{"compound": "BaAuZnIn", "space_group": "R3m", "method": "PET-MAD-S 1.6 (machine-learned potential)", "softest optical mode frequency at q = 0 (negative if unstable) [cm-1]": 68.33}
{"compound": "RhCoNiAl3", "space_group": "P4mm", "method": "PBEsol", "softest optical mode frequency at q = 0 (negative if unstable) [cm-1]": 137.3}
{"compound": "PtAuGa2", "space_group": "Pmc21", "method": "PBEsol", "softest optical mode frequency at q = 0 (negative if unstable) [cm-1]": 54.07}
{"compound": "Mn2Fe5Co", "space_group": "P-6m2", "method": "PBEsol", "softest optical mode frequency at q = 0 (negative if unstable) [cm-1]": 84.49}
{"compound": "Ir2NiO6", "space_group": "P42/mnm", "method": "PET-OMat-S (machine-learned potential)", "softest optical mode frequency at q = 0 (negative if unstable) [cm-1]": 97.19}
{"compound": "Co2Pt5Ni3", "space_group": "C2/m", "method": "PBEsol", "softest optical mode frequency at q = 0 (negative if unstable) [cm-1]": 81.98}
{"compound": "ScHfTaO6", "space_group": "P42nm", "method": "MACE-MPA-0 (machine-learned potential)", "softest optical mode frequency at q = 0 (negative if unstable) [cm-1]": 65.49}
{"compound": "Y3Sc2InN6", "space_group": "Cmmm", "method": "PBEsol", "softest optical mode frequency at q = 0 (negative if unstable) [cm-1]": -103.1}
{"compound": "AgCuSb", "space_group": "I4/mmm", "method": "MACE-MPA-0 (machine-learned potential)", "softest optical mode frequency at q = 0 (negative if unstable) [cm-1]": 54.93}
{"compound": "Mg3ZnIn2", "space_group": "P4/mmm", "method": "PBEsol", "softest optical mode frequency at q = 0 (negative if unstable) [cm-1]": 38.32}
{"compound": "La2Pd6P", "space_group": "R-3m", "method": "PBEsol", "softest optical mode frequency at q = 0 (negative if unstable) [cm-1]": 59.56}
{"compound": "Sc2InS", "space_group": "R-3m", "method": "PBEsol", "softest optical mode frequency at q = 0 (negative if unstable) [cm-1]": 102.7}
{"compound": "Pt5Ni7", "space_group": "C2/m", "method": "r²SCAN", "softest optical mode frequency at q = 0 (negative if unstable) [cm-1]": 77.24}
{"compound": "RbBaHgBi", "space_group": "F-43m", "method": "PBEsol", "softest optical mode frequency at q = 0 (negative if unstable) [cm-1]": 34.89, "signed birefringence (n_ε − n_ω)": 0.000}
{"compound": "Sr5Ca2", "space_group": "C2/c", "method": "PET-OMAD-S (machine-learned potential)", "softest optical mode frequency at q = 0 (negative if unstable) [cm-1]": 41.97}
{"compound": "InGa2As2Sb", "space_group": "I-4m2", "method": "PBEsol", "softest optical mode frequency at q = 0 (negative if unstable) [cm-1]": 53.03}
{"compound": "Ti2Ni3Si4", "space_group": "Cmce", "method": "PET-OMat-S (machine-learned potential)", "softest optical mode frequency at q = 0 (negative if unstable) [cm-1]": 71.06}
{"compound": "Sc2Zn2Al", "space_group": "P4/mbm", "method": "PET-OMAD-S (machine-learned potential)", "softest optical mode frequency at q = 0 (negative if unstable) [cm-1]": 108.0}
{"compound": "Sr5N2S2", "space_group": "C2/m", "method": "r²SCAN", "softest optical mode frequency at q = 0 (negative if unstable) [cm-1]": 62.70}
{"compound": "ScPt2Zn2Ga2", "space_group": "R-3m", "method": "PET-MAD-S 1.6 (machine-learned potential)", "softest optical mode frequency at q = 0 (negative if unstable) [cm-1]": 69.76}
{"compound": "BaMg2Ag4Zn", "space_group": "R-3m", "method": "PET-OMAD-S (machine-learned potential)", "softest optical mode frequency at q = 0 (negative if unstable) [cm-1]": 41.13}
{"compound": "LaYInGa", "space_group": "P4mm", "method": "PBEsol", "softest optical mode frequency at q = 0 (negative if unstable) [cm-1]": 81.64}
{"compound": "HfNb2VN4", "space_group": "P3m1", "method": "PET-OMat-S (machine-learned potential)", "softest optical mode frequency at q = 0 (negative if unstable) [cm-1]": 88.90}
{"compound": "ScAg2InO4", "space_group": "P-3m1", "method": "PBEsol", "softest optical mode frequency at q = 0 (negative if unstable) [cm-1]": 32.68}
{"compound": "MnGeS4", "space_group": "C2/m", "method": "rVV10", "softest optical mode frequency at q = 0 (negative if unstable) [cm-1]": 104.1}
{"compound": "ZrV4Ru5", "space_group": "P4/mmm", "method": "MACE-MPA-0 (machine-learned potential)", "softest optical mode frequency at q = 0 (negative if unstable) [cm-1]": 49.80}
{"compound": "CaMgLa2", "space_group": "P4mm", "method": "PBEsol", "softest optical mode frequency at q = 0 (negative if unstable) [cm-1]": 64.42}
{"compound": "Al2Se5", "space_group": "C2/m", "method": "rVV10", "softest optical mode frequency at q = 0 (negative if unstable) [cm-1]": 18.42}
{"compound": "Sr2MgAg", "space_group": "P4/mmm", "method": "PET-OMat-S (machine-learned potential)", "softest optical mode frequency at q = 0 (negative if unstable) [cm-1]": 66.37}
{"compound": "RuCoCu", "space_group": "P-3m1", "method": "SevenNet-0 (machine-learned potential)", "softest optical mode frequency at q = 0 (negative if unstable) [cm-1]": 40.54}
{"compound": "Fe2Ni", "space_group": "Cmcm", "method": "PET-OMat-S (machine-learned potential)", "softest optical mode frequency at q = 0 (negative if unstable) [cm-1]": 150.7}
{"compound": "SrPtIn", "space_group": "P-62m", "method": "PBEsol", "softest optical mode frequency at q = 0 (negative if unstable) [cm-1]": 62.62}